DFT results

With PBEsol, we obtain for v_{Si}× (next to 1 C) in GeSiC (space group Cm, No. 8) (36-atom supercell) a DOS within ~0.4 eV of EF of 0.149 states/eV per atom.
Calculations on Pt2CoSc (space group P4/mmm, No. 123) with optB88-vdW yield a DOS within ~0.4 eV of EF of 0.914 states/eV per atom, a spin polarisation of the electronic states near the Fermi level of -52.70 % and a highest spin magnetic moment among all atomic sites of 1.419 Bohr magnetons.
With HSEsol, we obtain for W_{Ta} in Rh3Nb2Ta (space group P4/mmm, No. 123) (1/4 substitution) a DOS within ~0.4 eV of EF of 0.614 states/eV per atom.
With rMS-RPBEl, we obtain for Rh5SiGe2 (space group Pmc21) a DOS within ~0.4 eV of EF of 0.495 states/eV per atom.
Calculations on Al3PdAg (space group P3m1, No. 156) with LDA yield a DOS within ~0.4 eV of EF of 0.204 states/eV per atom.
With r²SCAN, we obtain for Fe3Ir (space group P4/mmm) a DOS within ~0.4 eV of EF of 0.443 states/eV per atom, a spin polarisation of the electronic states near the Fermi level of -22.82 % and a highest spin magnetic moment among all atomic sites of 2.974 Bohr magnetons.
Calculations on Sn3NbS8 (space group C2/m, No. 12) with r2SCAN+D3(BJ) yield a DOS within ~0.4 eV of EF of 0.206 states/eV per atom.
Calculations on v_{Ga}× (5-fold site) in Al4Ga3CuCa2 (space group P-4m2, No. 115) (30-atom supercell) with HISS yield a DOS within ~0.4 eV of EF of 0.261 states/eV per atom.
Calculations on v_{Pt}× in Pd3Pt2 (space group I4/mmm, No. 139) (25-atom supercell) with HSE06 yield a DOS within ~0.4 eV of EF of 1.194 states/eV per atom.
With r²SCAN, we obtain for RuZn4 (space group I4/m) a DOS within ~0.4 eV of EF of 0.331 states/eV per atom.
Calculations on v_{Cu}× (site 3 of 3) in Cu4Ba2GeSb3 (space group P-4m2, No. 115) (30-atom supercell) with r²SCAN yield a DOS within ~0.4 eV of EF of 0.370 states/eV per atom.
Calculations on Zn6CuMn (space group P4/mmm, No. 123) with r²SCAN yield a DOS within ~0.4 eV of EF of 0.282 states/eV per atom, a spin polarisation of the electronic states near the Fermi level of -30.31 % and a highest spin magnetic moment among all atomic sites of 3.699 Bohr magnetons.
Calculations on NiTaGe (space group Pnma, No. 62) with LDA yield a DOS within ~0.4 eV of EF of 0.560 states/eV per atom.
Calculations on v_{Pb}× in PbYb (space group P4/mmm, No. 123) (32-atom supercell) with r²SCAN (remark: doubtful) yield a DOS within ~0.4 eV of EF of 4.528 states/eV per atom.
With r2SCAN+SOC, we obtain for InIr4Y5 (space group P4/mmm, No. 123) a DOS within ~0.4 eV of EF of 0.434 states/eV per atom.
Calculations on a neutral Hf interstitial in Hf4GaAsN2 (space group P-6m2) (32-atom cell) with HSE06 yield a DOS within ~0.4 eV of EF of 0.273 states/eV per atom.